First-principles data

Compound; Case; Method; Remark; Electric quadrupole coupling constant C_Q of the O-17 nucleus [MHz]; EFG asymmetry parameter η
amorphous InGaZnO₄ quenched at 270 K/ps; "O atom (bonded to 1 In, 1 Ga and 1 Zn; 3.10 Å from the defect) at an O vacancy holding one H (charge +1; as H on metal; the missing O was bonded to 2 In, 1 Ga and 1 Zn; nearest metals Ga at 1.8 Å, Zn at 2.2 Å, In at 2.6 Å, In at 2.8 Å and Ga at 3.3 Å)"; r2SCAN meta-GGA; "such values missed their lab check; a learned potential made the glass"; 5.65; 0.15